Computed values

Compound & Symmetry & Theory & Result \\
\hline
KTl4I5 & Immm & r²SCAN+rVV10 & rms displacement of K along the a axis at 298 K 0.179 Å; rms displacement u$_{rms}$ of K along [010] at T = 298 K 0.193 Å; √⟨u_c²⟩ of K at 298 K 0.189 Å; rms displacement of Tl along the a axis at 298 K 0.191 Å; rms displacement u$_{rms}$ of Tl along [010] at T = 298 K 0.200 Å; √⟨u_c²⟩ of Tl at 298 K 0.192 Å \\
β-nickel oxalate & - & r²SCAN+U & rms displacement of Ni along the a axis at 298 K 0.062 Å; rms displacement u$_{rms}$ of Ni along [010] at T = 298 K 0.087 Å; √⟨u_c²⟩ of Ni at 298 K 0.086 Å; rms displacement of C along the a axis at 298 K 0.066 Å; rms displacement u$_{rms}$ of C along [010] at T = 298 K 0.081 Å; √⟨u_c²⟩ of C at 298 K 0.080 Å \\